Crystal & Case & Method & d(N–O) of the reacting pair at the TS [Å] & d(N–W) of the reacting pair at the TS [Å] & d(O–W) of the reacting pair at the TS [Å] \\
\hline
bare (110) face of tungsten & reaction Hf(NO3)4 → HfN4O12* (with its ring open) at a full inhibitor layer of bis(dimethylamino)dimethylsilane (bound by SiMe2(NMe2)2 → SiC4H12N* + C2H6N*; 1.3 per nm²), in-plane cell area 1.48 nm² & r²SCAN+rVV10 & 1.61 & 2.36 & 2.09 \\